SmPdSn (space group Pnma), (100) surface | r²SCAN | surface energy: 1.25 J/m²
TlBrF (space group P4/mbm), (112) surface | r2SCAN+rVV10 (remark: perhaps lowered by a distortion) | surface energy: 0.25 J/m²
potassium tungstate (K2WO4) (space group C2/m), (001) surface | r²SCAN | surface energy: 0.26 J/m²
ScRhZn (space group Cmcm), (011) surface | r²SCAN | surface energy: 1.46 J/m²
Ag8Cd3AuGe4Te12Se4 (space group Cm), (010) surface | r2SCAN+rVV10 | surface energy: 0.43 J/m²
Sc3Zr2C2N2 (space group R-3m), (0001) surface | r²SCAN | surface energy: 1.62 J/m²
Mg2Co3Si (space group R-3m), (11-23) surface | r²SCAN | surface energy: 1.84 J/m²
La3ZnN (space group Pm-3m), (221) surface | r²SCAN | surface energy: 0.84 J/m²
cubic perovskite ScRh3B, (221) surface | r²SCAN | surface energy: 2.42 J/m²
tetragonal double perovskite strontium zinc tungstate, (100) surface | r²SCAN | surface energy: 1.02 J/m²
La2Ni2Zn (space group Immm), (011) surface, spin polarization neglected | r²SCAN | surface energy: 0.82 J/m²
V2Al5Ge5 (space group Cmcm), (011) surface | GGA-PBEsol | surface energy: 1.23 J/m²